DFT results

HfO2 (hafnium(IV) oxide) (Pca21), S_O center, 4a site, nearest neighbours 3 Hf + 1 O, d_avg = 2.21 Å by HSE (remark: the host's gap may be too narrow) → (+2/+4) thermodynamic transition level above the valence band edge 1.31 eV, (+2/+4) thermodynamic transition level below the conduction band edge 4.77 eV, (0/+2) thermodynamic transition level above the valence band edge 1.91 eV, (0/+2) thermodynamic transition level below the conduction band edge 4.16 eV
N on S's site beside N on S's site in the same plane in free-standing monolayer 2H-MoS2 by HSE (remark: a charge is only barely stable; such values missed their lab check) → (-2/-1) thermodynamic transition level above the valence band edge 2.21 eV, (-2/-1) thermodynamic transition level below the conduction band edge 0.01 eV, ε(-1/-2) vs. vacuum -4.17 eV
3C-carborundum, In_C center by DD-RSH-CAM (remark: this method missed its lab check) → (+3/+4) thermodynamic transition level above the valence band edge 0.32 eV, (+3/+4) thermodynamic transition level below the conduction band edge 2.12 eV, (+2/+3) thermodynamic transition level above the valence band edge 0.64 eV, (+2/+3) thermodynamic transition level below the conduction band edge 1.80 eV, (+1/+2) thermodynamic transition level above the valence band edge 1.36 eV, (+1/+2) thermodynamic transition level below the conduction band edge 1.09 eV
alpha-trisilicon tetranitride (P31c), Ta_Si center, at the 6c position, 4 × N at ⟨d⟩ = 1.74 Å by HSE (remark: spin-orbit coupling matters here, and is left out; less sure for a partly filled d or f shell; the carriers may be the host's own; a charge may not be stable; the host's gap may be too narrow; this method missed its lab check) → (-4/-3) thermodynamic transition level above the valence band edge 5.82 eV, (-4/-3) thermodynamic transition level below the conduction band edge 0.31 eV